1. gray tin (Sn): PET-OMat-S (machine-learned potential) K0 34 GPa [lab value: bulk modulus = 42.5 GPa (semiconducting form)]
2. TiWCo6 in P4/mmm: EAM (force field) K0 170 GPa